Relaxed structures from a DFT study of the gas-phase silylation RuCl4 + Si2Cl6 → Ru(SiCl3)Cl3 + SiCl4

They can include metastable forms and fragments. Learned potentials proposed many of the starting structures.

A free molecule (6 Cl, 1 Ru and 1 Si atoms, singlet), relaxed in ωB97X-D3(BJ):
8
pbc="F F F"
Ru -0.593 0.868 0.794
Cl -0.055 -0.136 2.623
Cl -2.562 0.569 -0.027
Cl 0.569 2.561 0.143
Cl 0.181 -0.076 -2.507
Si 0.423 -0.619 -0.567
Cl -0.372 -2.467 -0.302
Cl 2.409 -0.7 -0.157

A free molecule (6 Cl, 1 Ru and 1 Si atoms, triplet), relaxed in ωB97X-D3(BJ):
8
pbc="F F F"
Ru 0.864 1.064 -0.207
Cl 2.289 -0.103 -1.393
Cl -0.589 1.71 -1.715
Cl 0.213 2.144 1.584
Cl 0.612 -1.722 1.752
Si -0.444 -0.789 0.291
Cl -2.271 -0.28 0.976
Cl -0.674 -2.023 -1.287
